HISS run on Sn on the Ga site near the a-SiO₂/a-InGaZnO₄ heterointerface (interface model 2), 6.3 Å deep in the a-InGaZnO₄ layer measured from interface 1, bonded to 4 O (remark: one site in one model; shallow levels aren't counted) finished: stable charge state q for any E_F in the a-InGaZnO₄ gap = 1 e